Q: What does HSE06 give for orthorhombic intermetallic BaZn₂Al₄Ga (Immm)?
A: The computed band-gap energy is 0.00 eV.

Task: estimate the r²SCAN result for the (10-10) surface of MnNiSn (P63/mmc) (11.2 Å film).
Answer: total magnetic moment per atom 1.38 μB/atom

Q: What does TPSS give for a neutral vacancy on the In sublattice (V_In) (site 2 of 2) in triclinic indium aluminum arsenide (InAl₂As₃) (P1) (24-atom cell, from the pure elements) (remark: doubtful: it includes the strain energy of another functional's geometry)?
A: The defect formation enthalpy ΔH_f is 2.84 eV.

Q: What does r²SCAN give for the (110) surface of LiMoOsAl (F-43m) (6.4 Å film)?
A: The ⟨d_NN⟩ is 2.555 Å, the extent of the slab's atomic coordinates along the surface normal is 6.250 Å and the shortest interatomic distance is 2.467 Å.

Q: What does HSE06 give for SrMg5P4 (P-3m1)?
A: The computed E_g^dir is 2.648 eV and the directional harmonic mean hole mass ⟨1/m_h*⟩⁻¹ is 0.332 mₑ.

Q: What does r²SCAN give for an Al-on-Ga substitution (Al_Ga) in tetragonal intermetallic Ti₃Cu₂Ga (P4/mmm) (1 in 4)?
A: The substitutional energy is 0.15 eV.

Task: estimate the HSE06 result for monoclinic ordered TlBr₀.₈I₀.₂(100) (C2/m) (6.8 Å film).
Answer: ionization potential (IP) 6.02 eV

Q: What does HSE12 give for Mg2CdSe3 (Cc)?
A: The directional harmonic mean hole mass ⟨1/m_h*⟩⁻¹ is 0.468 mₑ.

Task: estimate the r2SCAN+D3(BJ) result for an Y-on-Sc substitution (Y_Sc) (site 2 of 2) in triclinic BiSc₂SbTe₆ (P1) (1 in 6).
Answer: substitutional energy -0.54 eV

Task: estimate the r²SCAN result for the (100) surface of Lu2Au2In (P4/mbm) (3.9 Å film).
Answer: ⟨d_NN⟩ 2.916 Å, extent of the slab's atomic coordinates along the surface normal 2.612 Å and shortest interatomic distance 2.855 Å

Task: estimate the r²SCAN result for tetragonal Ga₃NP₂ (I-4m2).
Answer: onset of the high-absorption region (α ≥ 10/μm) 2.314 eV, reflectivity at 589 nm 29.73 %, RI at 589 nm 3.367, extinction coefficient k at 589 nm 0.310, RI at 193 nm 2.113 and extinction coefficient k at 193 nm 2.973

Task: estimate the PET-MAD-S 1.6 (machine-learned potential) result for neutral antisite Nb on the Rh sublattice (Nb_Rh) in orthorhombic intermetallic Nb₂RhAu₂ (Immm) (35-atom cell, from the pure elements).
Answer: defect formation enthalpy ΔH_f 1.26 eV

Task: estimate the PBEsol result for monoclinic ordered Ta₁.₅Nb₀.₅NiSi₂ (Cm).
Answer: formation energy -0.74 eV per atom

Task: estimate the PBEsol result for an As-on-Si substitution (As_Si) in tetragonal iron silicide (Fe₅Si) (P4/mmm) (1 in 4).
Answer: substitutional energy 1.30 eV

Task: estimate the PBEsol result for a (001)-oriented film of intermetallic MoRu₆ (about 12 Å thick ({210} on the underlying cubic axes)).
Answer: mean density of states in a window of roughly ±0.2 eV centred on E_F 1.162 states/eV per atom

Task: estimate the rev-vdW-DF2 result for tetragonal iridium (Ir) (I4/mmm).
Answer: mean density of states in a window of roughly ±0.4 eV centred on E_F 0.979 states/eV per atom

Q: What does r2SCAN+rVV10 give for a Sn-on-Hg substitution (Sn_Hg) in orthorhombic mercury oxide (1 in 16)?
A: The lattice parameter a is 6.753 Å, the cell parameter along the b axis is 5.388 Å, the lattice parameter c is 3.499 Å, the avg. dopant–NN distance (2 neighbors) is 2.027 Å and the lattice volume change on a per-atom basis is -0.715 %.

Q: What does rMS-RPBEl give for a Tl-on-Al substitution (Tl_Al) in monoclinic intermetallic Pt₄Pd₃Al (C2/m) (1 in 4)?
A: The mean density of states in a window of roughly ±0.4 eV centred on E_F is 0.968 states/eV per atom.

Task: estimate the TM result for AlHf₂C MAX phase (remark: doubtful: it includes the strain energy of another functional's geometry).
Answer: formation energy -0.76 eV per atom

Task: estimate the PBEsol result for trigonal CdTlSbCl₆(11-20) (P312) (13.7 Å film).
Answer: computed E_g^dir 3.171 eV

Q: What does PET-OMAD-S (machine-learned potential) give for a neutral vacancy on the Sr sublattice (V_Sr) in hexagonal strontium palladium phosphide (SrPdP) (P-6m2) (24-atom cell, from the pure elements)?
A: The defect formation enthalpy ΔH_f is 3.70 eV.

Task: estimate the HSE06 result for a neutral Se interstitial (Seᵢ) in hexagonal lanthanum lead selenide (La₅Pb₃Se) (P6₃/mcm) (36-atom cell).
Answer: mean density of states in a window of roughly ±0.4 eV centred on E_F 0.484 states/eV per atom

Q: What does BEEF-vdW give for cubic ordered Cs₀.₅Rb₀.₅NbN₂ (F-43m)?
A: The formation energy is -0.82 eV per atom.

Task: estimate the HSE06+D3 result for a 2D form of monoclinic ordered In₀.₇₅Ga₀.₂₅Te₀.₅Se₀.₅ (Pm) (1 layer).
Answer: cleaving energy 0.17 J/m2

Q: What does HSE06 give for Ga substituting for Si in W2Mo4C5Si (P3m1) (1 in 4)?
A: The mean density of states in a window of roughly ±0.4 eV centred on E_F is 0.264 states/eV per atom.

Task: estimate the PBEsol result for tetragonal SnPb₄Se₂Te₃(100) (I4mm) (6.7 Å film).
Answer: ionization potential (IP) 4.22 eV

Q: What does r²SCAN give for the (101) face of tetragonal europium ruthenium arsenide (EuRu₂As₂) (I4/mmm) (7.7 Å film)?
A: The workfunction is 4.61 eV.

Task: estimate the PBEsol result for a (10-10)-oriented film of platinum (Pt) (about 10 Å thick, with Ir for the outermost Pt) (remark: doubtful).
Answer: mean density of states in a window of roughly ±0.2 eV centred on E_F 1.375 states/eV per atom

Task: estimate the LDA result for a Sc-on-La substitution (Sc_La) in tetragonal lanthanum rhodium cobalt arsenide (La₂RhCo₃As₄) (P-4m2) (25% Sc).
Answer: mean density of states in a window of roughly ±0.4 eV centred on E_F 0.626 states/eV per atom, spin polarization P close to the Fermi level 3.35 %, total spin magnetic moment of the cell 1.141 Bohr magnetons and largest atomic spin magnetic moment 0.501 Bohr magnetons

Task: estimate the PET-OMat-S (machine-learned potential) result for a Si-on-As substitution (Si_As) (7-fold site) in orthorhombic calcium arsenide (CaAs₂) (Pnma) (1 in 16).
Answer: substitutional energy 0.76 eV

Task: estimate the HSE06 result for the (10-10) face of trigonal strontium yttrium sulfide (Sr₂YS₃) (P-3m1) (10.5 Å film) (remark: doubtful: it includes the strain energy of another functional's geometry).
Answer: surface formation energy 0.83 J/m2

Q: What does mBEEF give for triclinic lutetium scandium iridium oxide (LuSc₅IrO₁₂) (P1)?
A: The largest atomic spin magnetic moment is 1.568 Bohr magnetons.